First-principles data

crystal & symmetry & system & theory & remark & result \\
\hline
C$_3$HfNbTi & I4mm & - & r2SCAN & - & cell parameter a 3.182 Å; lattice constant c 13.42 Å; ρ$_{calc}$ 8.681 g/cm³; average nearest-neighbor distance 2.188 Å; shortest interatomic contact 2.153 Å \\
SnTiZr & - & (001)-cut slab, roughly 8 angstroms thick, using the ordered phase's crystallographic axes, outermost tin atoms replaced by gallium & r2SCAN & - & DOS within ~0.2 eV of E$_F$ 0.566 states/eV per atom; DOS spin polarization near E$_F$ 22.31 %; largest single-site spin moment (m$_{max}$) 0.886 μB \\
LaCoGeN & P4/nmm & neutral Co vacancy, 32-atom cell & r2SCAN+rVV10 & - & DOS within ~0.4 eV of E$_F$ 0.468 states/eV per atom \\
Pt$_6$Zn$_5$Zr & Cmmm & (010) surface plane, film thickness 18.0 Å & PBEsol & - & E$_{vac}$ − E$_F$ 4.8 eV \\
Cd$_2$HgSSe$_2$ & I-4m2 & - & PBEsol & - & elastic constant C$_{44}$ 22.49 GPa; Poisson's ratio (Voigt–Reuss–Hill average) 0.373; aggregate compressional wave velocity V$_P$ 3.480 km/s; transverse acoustic velocity v$_T$ in polycrystalline form 1.567 km/s; elastic Debye temperature θ$_D$ 174.8 K \\
GaYZn$_2$ & - & (10-10)-cut slab, roughly 7 angstroms thick, using the ordered phase's crystallographic axes, outermost yttrium atoms replaced by gadolinium & HSE06 & - & net magnetic moment μ 0.9 μB per atom \\
AsFeTa & Pnma & Sc$_{\mathrm{Ta}}$, on 1 of 8 sublattice sites & PBEsol & - & DOS within ~0.4 eV of E$_F$ 0.613 states/eV per atom \\
Fe$_3$Ga$_2$ & R-3m & - & MACE-MPA-0 (machine-learned potential) & - & lowest q = 0 optical phonon frequency ν$_{opt}$ (minus sign if imaginary) 92.37 cm-1 \\
P$_3$SSc$_8$Te$_3$ & R-3m & P$_{\mathrm{i}}$ (q = 0), 30-site supercell, all Δμ = 0 relative to the elemental phases & r2SCAN & - & energy of formation -3.8 eV \\
GaPt$_2$Si & P2$_1$/m & (001) surface plane, film thickness 6.2 Å & LDA & doubtful: it includes the strain energy of another functional's geometry & E$_{surf}$ 1.5 J m-2 \\
silver tetrathioarsenate & Pmn2$_1$ & (100) surface plane, film thickness 7.7 Å & PBEsol & - & E$_{surf}$ 0.3 J m-2 \\
ordered ScTe$_{0.5}$S$_{0.5}$ & R3m & (11-20) surface plane, film thickness 3.8 Å & r2SCAN & - & average nearest-neighbor distance 2.552 Å; film thickness t from the outermost nuclear positions 3.196 Å; shortest interatomic contact 2.449 Å \\